Relaxed structures from a DFT study of these cases:
- an O vacancy with added N near the interface of amorphous HfO2 on amorphous In2O3
- an O vacancy near the interface of amorphous HfO2 on amorphous In2O3

They can include metastable forms and reference structures, such as a clean host or a free molecule. Learned potentials proposed many of the starting structures, and made any amorphous part.

A periodic cell (Hf40In52O158), relaxed in r2SCAN:
250
Lattice="11 0 0 0 11 0 0 0 26.2338" pbc="T T T"
O 10.853 9.402 0.035
O 7.682 3.658 0.058
O 4.165 6.227 0.298
O 9.538 6.945 0.293
Hf 7.766 8.041 0.337
Hf 5.916 5.209 0.378
O 5.769 9.342 0.365
O 10.776 4.451 0.491
In 2.07 5.486 0.464
O 1.04 0.799 0.609
In 9.721 0.102 0.695
O 7.661 0.895 0.755
O 2.632 3.542 1.066
In 4.007 8.113 1.121
O 2.472 9.57 1.193
In 5.728 0.271 1.517
In 0.669 2.794 1.618
O 7.127 6.573 1.557
O 8.551 9.418 1.631
O 3.788 1.223 1.695
In 0.563 8.453 1.813
O 2.081 6.966 2.032
O 9.912 1.73 2.068
In 7.993 2.62 2.156
O 5.419 4.678 2.232
In 9.919 5.508 2.151
In 2.204 0.192 2.606
O 6.044 2.124 2.622
In 4.081 3.179 2.83
O 0.674 4.542 2.975
O 4.687 7.701 3.061
O 8.468 4.405 3.216
O 10.579 7.205 3.201
O 0.542 10.041 3.322
In 6.222 6.276 3.392
O 1.274 1.849 3.512
In 7.744 9.681 3.538
O 5.743 10.371 3.505
O 8.153 0.875 3.827
In 1.868 6.246 3.976
In 10.259 0.886 4.174
O 3.167 4.56 4.374
O 7.494 7.714 4.357
In 6.238 1.28 4.606
In 4.378 9.029 4.609
O 4.344 2.27 4.749
O 2.967 10.633 4.706
In 1.169 3.545 4.876
O 9.304 9.72 4.87
In 9.625 7.621 4.992
O 6.235 5.315 5.22
O 2.501 7.893 5.234
O 10.179 2.754 5.292
In 8.519 4.058 5.399
In 1.182 9.632 5.419
O 0.687 5.532 5.581
O 6.903 2.857 5.93
In 4.698 4.085 5.941
O 8.919 6.016 6.086
O 0.001 0.275 6.194
In 3.437 1.071 6.281
O 5.103 8.092 6.336
O 5.63 0.287 6.426
In 6.88 6.876 6.453
O 1.808 2.492 6.639
O 10.846 8.54 6.658
In 9.213 10.163 6.956
In 3.282 7.302 7.216
O 7.614 8.759 7.22
In 10.746 2.061 7.416
In 10.7 5.623 7.404
O 4.436 2.554 7.548
O 4.347 5.49 7.545
O 3.532 9.635 7.529
In 6.646 1.847 7.734
O 9.588 3.823 7.755
O 8.747 1.039 7.865
In 5.694 9.724 7.867
O 2.605 10.744 7.873
O 1.426 4.804 8.365
O 7.343 5.849 8.429
In 2.732 3.276 8.581
O 1.881 7.485 8.67
In 0.227 8.689 8.811
O 10.025 6.947 8.872
In 8.029 7.763 9.129
O 5.818 8.162 9.216
O 9.288 9.638 9.155
O 6.308 0.377 9.294
In 5.589 5.182 9.317
O 1.16 1.903 9.36
O 6.705 3.219 9.365
In 8.664 4.213 9.643
In 2.324 0.143 10.047
In 8.393 0.383 10.04
O 4.128 3.914 10.141
In 1.354 5.911 10.088
O 0.744 9.814 10.543
O 10.504 4.734 10.552
In 5.369 2.041 10.698
O 9.255 2.178 10.684
O 3.514 9.676 10.918
In 0.272 2.839 11.142
In 4.919 8.17 11.063
O 3.426 1.5 11.225
O 3.064 6.9 11.162
O 7.91 7.801 11.181
O 5.58 6.122 11.323
O 0.387 7.184 11.484
O 7.811 4.595 11.571
O 1.766 4.42 11.744
In 9.748 8.439 11.807
In 1.958 8.578 11.886
O 6.801 1.216 12.009
In 3.78 5.114 11.994
O 8.842 10.383 11.956
In 8.207 2.824 12.546
In 7.354 6.343 12.592
In 10.87 5.508 12.742
O 0.806 1.452 12.79
O 5.767 8.686 13.017
In 2.865 2.24 13.127
O 4.577 3.467 13.117
O 10.209 3.611 13.074
In 7.032 10.37 13.167
O 9.344 6.941 13.391
O 0.199 9.109 13.359
In 10.241 10.944 13.463
O 3.083 8.753 13.658
O 9.092 1.553 14.066
O 3.896 5.891 14.112
O 7.136 3.46 14.339
O 1.655 3.681 14.347
O 6.421 6.148 14.494
O 3.55 0.869 14.579
O 0.637 6.275 14.645
O 8.745 9.409 14.581
Hf 0.064 2.565 14.667
Hf 4.573 7.893 14.696
In 2.152 10.269 14.763
Hf 5.332 4.264 14.851
O 6.762 0.323 15.081
Hf 10.376 7.938 15.079
O 0.429 0.459 15.224
Hf 2.31 5.416 15.456
Hf 7.867 2.132 15.718
O 1.146 8.687 15.737
O 9.625 3.516 15.771
O 6.253 8.45 15.754
O 3.581 3.823 15.988
O 3.792 9.653 16.122
Hf 4.822 0.52 16.196
O 9.116 6.423 16.221
O 3.335 7.071 16.275
O 5.84 2.502 16.367
Hf 7.998 9.955 16.426
Hf 7.116 6.79 16.457
O 9.061 0.708 16.628
O 0.836 2.388 16.696
O 5.721 5.287 16.71
O 9.922 9.168 16.848
Hf 9.333 4.666 17.346
O 1.669 5.005 17.349
Hf 0.041 0.704 17.429
Hf 2.287 8.453 17.352
O 6.213 10.661 17.466
O 3.577 1.093 17.64
O 7.997 3.148 17.595
Hf 2.529 3.081 17.664
O 7.74 8.296 17.77
O 1.421 10.312 17.915
Hf 6.192 3.906 18.038
O 0.645 7.427 18.154
O 7.6 5.567 18.277
O 4.358 3.351 18.602
O 10.563 4.401 18.841
Hf 9.902 8.554 18.812
O 8.473 10.284 18.858
O 1.457 1.593 19.022
O 10.027 1.5 19.088
Hf 6.546 9.633 19.13
O 3.153 8.991 19.192
Hf 2.872 0.084 19.388
Hf 1.176 5.77 19.362
O 5.795 7.809 19.385
O 2.092 3.839 19.648
O 3.113 6.222 19.565
O 9.037 7.141 19.914
O 4.943 10.685 19.93
O 6.109 4.375 20.124
Hf 0.203 2.858 20.165
Hf 7.113 6.34 20.22
O 10.488 9.818 20.277
Hf 8.927 0.502 20.474
Hf 3.987 7.621 20.512
Hf 4.073 3.587 20.563
O 7.203 1.726 20.667
O 0.498 7.33 20.68
O 3.635 1.628 20.856
O 7.172 10.171 21.105
O 0.256 4.824 21.24
O 8.405 5.054 21.279
O 1.911 10.671 21.255
O 9.563 2.398 21.427
O 5.448 6.579 21.457
Hf 5.617 0.694 21.571
Hf 9.885 6.445 21.841
Hf 0.819 9.014 21.755
Hf 7.434 3.432 21.88
O 1.073 2.372 22.018
O 3.168 4.628 22.005
O 7.772 7.509 22.028
O 2.759 8.034 22.07
O 5.367 2.777 22.203
O 9.338 0.019 22.43
O 10.003 8.411 22.664
Hf 2.499 1.005 22.821
O 4.267 10.844 22.785
Hf 8.064 9.448 22.932
Hf 1.325 4.348 23.027
O 6.429 4.753 23.221
O 0.695 6.387 23.244
Hf 10.229 1.685 23.339
Hf 6.371 6.79 23.375
O 6.801 0.303 23.591
O 8.245 2.847 23.641
O 6.137 8.828 23.629
Hf 4.425 4.332 23.659
O 2.974 2.751 23.839
O 4.441 6.411 23.793
O 0.832 0.513 23.883
O 9.271 6.127 23.875
O 1.116 8.946 23.884
Hf 2.58 7.257 24.025
O 10.832 3.515 24.083
O 2.5 5.131 24.551
Hf 5.022 10.227 24.617
Hf 10.463 7.697 24.738
O 8.607 8.841 24.828
O 3.161 0.383 24.89
O 9.311 1.06 25.075
Hf 7.359 1.704 25.127
O 3.462 8.85 25.056
In 9.303 4.518 25.184
O 6.797 6.597 25.349
O 5.018 3.708 25.497
Hf 1.67 10.188 25.504
O 5.46 0.996 25.67
O 1.258 7.201 25.718
In 3.551 2.16 25.949
